Q: What does MACE-MPA-0 (machine-learned potential) give for MgSn2BiAs in Cmc21 (remark: doubtful: the cell and its end members may not have kept one structure)?
A: The E_mix (ref. MgSn2As2 and MgSn2Bi2, both Cmc21) is 8.261 meV/atom.